Simulation summary

r2SCAN+rVV10 run on CoCp2 adsorbed on 4H-SiC(0001), with one OH on each top Si atom, adsorbed without dissociation, 1.02/nm² (remark: the gap nearly closes, so it's sensitive to the cell and method; an idealized termination) finished: smallest interatomic distance between non-bonded adsorbate H and surface O atoms = 2.40 Å, largest Δr(Co–C) upon adsorption = -0.053 Å, largest change in C-C bond length on adsorption = 0.028 Å
r2SCAN+rVV10 run on HfCp(NMe2)3 adsorbed on amorphous SiO2 with 2.1 OSiMe3 and 2.1 OH per nm², adsorbed without dissociation, 0.69/nm² (remark: one small patch, and a learned potential made the glass; the surface is metastable, as it has a lower form) finished: smallest interatomic distance between non-bonded adsorbate H and surface O atoms = 2.32 Å, largest Δr(Hf–C) upon adsorption = 0.041 Å, largest Δr(Hf–N) upon adsorption = 0.012 Å, largest Δr(C–H) upon adsorption = -0.011 Å
r2SCAN+rVV10 run on Sr(C5Me5)2 adsorbed on hydroxylated α-Al2O3(0001), with 15.3 bridging OH per nm², coverage 0.73 per nm², intact finished: smallest interatomic distance between non-bonded adsorbate H and surface O atoms = 2.26 Å, largest Δr(Sr–C) upon adsorption = -0.038 Å